Simulation summary

- SrF2, (110) film, about 8 Å thick, with Ca for the outermost Sr: PBE ionization potential (IP) 6.85 eV
- Zn4SSe2Te(11-20) slab (space group No. 156), 10.2 Å thick: r²SCAN+rVV10 ionization potential (IP) 5.65 eV
- Ta2O5(010) slab (space group No. 65), 13.0 Å thick: vdW-DF-cx ionization potential (IP) 5.50 eV
- Al2SeS, cadmium-for-aluminum substitution (next to 1 Al and 3 S) in a sheet, with 7.14% cadmium: r²SCAN+D3(BJ) (remark: doubtful) ionization potential (IP) 6.24 eV
- SnGe2Te3(010) slab (space group No. 8), 6.4 Å thick: PBE ionization potential (IP) 4.68 eV
- In3PSb2(010) slab (space group No. 44), 13.4 Å thick: revTPSS ionization potential (IP) 4.58 eV
- Pb2SSe (space group P4/mmm), (110) surface, 12.0 Å film: optB88-vdW ionization potential (IP) 4.60 eV
- TiO2, (100)-oriented slab, ca. 9 Å thick: PBEsol ionization potential (IP) 7.71 eV